DFT results

| Compound | Space group | System | Functional | Remark | Shortest interatomic distance [Å] |
|---|---|---|---|---|---|
| thortveitite-type Cd$_{2}$V$_{2}$O$_{7}$ | - | - | GGA-PBE | - | 1.710 |
| ZnSnO3 | C2/m | - | GGA-PBEsol | - | 1.910 |
| rock salt KCl | - | (001) surface, 9.4-Å-thick slab | GGA-PBEsol | doubtful | 3.089 |
| Mo1 Ni4 W1 | C2/m, No. 12 | - | GGA-PBEsol | - | 2.521 |